Simulation summary

compound; symmetry; method; result
rhombohedral In₃AlO₆; R-3; GW (G₀W₀@r²SCAN); "computed min. direct gap 3.97 eV; Z(VBM) 0.77; quasiparticle residue at the bottom of the conduction band 0.84; computed band gap with SOC 3.82 eV; computed spin-orbit-corrected direct band-gap energy 3.96 eV"
PaON; Pnma; DFT (r2SCAN); "Pa 6d electron count per atom (filled states) 1.7; barycentre of the filled part of the Pa 6d band referenced to the valence band edge E_v -3.58 eV; Pa 5f electron count per atom (filled states) 1.5; barycentre of the filled part of the Pa 5f band referenced to the valence band edge E_v -1.78 eV; O 2p electron count per atom (filled states) 4.6; barycentre of the filled part of the O 2p band referenced to the valence band edge E_v -3.45 eV"
orthorhombic FrNiTiOF₅; Imma; r²SCAN+U; V/N 15 Å^3/atom
Ca2TaMoO6; P21/c; hybrid DFT (HSE06); computed min. direct gap 2.61 eV
tetragonal MgTaRu₂; P4/mmm; DFT (r2SCAN); heat of formation -0.4 eV per atom
trigonal La₂Ir; P-3m1; r²SCAN+rVV10; "La-site V_zz 2.37 ×10²¹ V/m²; (V_xx − V_yy)/V_zz at the La site 0.00; absolute value of eQV_zz/h at the lanthanum nucleus 11.8 MHz; highest nuclear quadrupole resonance frequency of lanthanum 2.53 MHz"
orthorhombic Sc₂CoSn₆; Cmmm; DFT (r2SCAN); "interband contribution to ε_2 at 0.5 eV 75; interband contribution to ε_2 at 0.75 eV 43; interband contribution to ε_2 at 1 eV 22; interband contribution to ε_2 at 1.25 eV 25; interband contribution to ε_2 at 1.5 eV 28; interband contribution to ε_2 at 2 eV 26"
tetragonal LaMgCoGa₂; P4/mmm; DFT (r2SCAN); average interband ε₂ between 800 and 2500 nm 26
orthorhombic Ba₂CaPt₂; Immm; DFT (r2SCAN); "Ba 5p electron count per atom (filled states) 6.0; occupied Ba 5p band centre relative to E_F -14.00 eV; Pt 5d electron count per atom (filled states) 9.5; occupied Pt 5d band centre relative to E_F -2.72 eV"
triclinic PuVF₆; P-1; r²SCAN+U; CBM effective mass 15.00 m_0
orthorhombic Au₈Sn; Immm; DFT (r2SCAN); heat of formation 0.0 eV per atom
Er5Ni2Te2; Cmcm; DFT (r2SCAN); "G-modulus 31.8 GPa; Young's modulus (Y) 81.9 GPa; Poisson ratio 0.29; ρ 9.27 g/cm3; incompressibility K 64.4 GPa; A^U 0.24"